Calculated properties

We ran DFT-PBEsol on the (100) surface of EuPtGe3 in I4mm (4.4 Å film) and found that its WF is 4.33 eV. When the (10-11) face of hcp Al (19.6 Å thin film) is calculated with DFT-r2SCAN, the WF is 4.14 eV. As measured, Al (Fm-3m) has a work function of 4.28 eV (clean metal electrode). When the (110) face of Ag<sub>5</sub>Au<sub>4</sub> in I4/mmm, no. 139 (18.3 Å thin film) is calculated with DFT-r2SCAN, the WF is 4.67 eV. When the (110) face of InPd<sub>2</sub>Mg<sub>3</sub> in P4/mmm, no. 123 (8.7 Å thin film) is calculated with rev-vdW-DF2, the WF is 4.06 eV. We ran DFT-PBEsol on the (0001) face of D019 Co<sub>3</sub>Mo (8.1 Å thin film) and found that its WF is 5.17 eV. When the (10-10) face of GaHf<sub>2</sub>N in P6<sub>3</sub>/mmc, no. 194 (5.5 Å thin film) is calculated with DFT-PBEsol, the WF is 4.19 eV. When a Sc<sub>Ti</sub> center in a sheet of TiCl<sub>2</sub> (1 out of 12) is calculated with DFT-r2SCAN, the WF is 4.47 eV. When the (100) face of B<sub>5</sub>As<sub>3</sub>Sb<sub>2</sub> in C2, no. 5 (3.9 Å thin film) is calculated with DFT-HSE06 (remark: doubtful), the WF is 4.69 eV.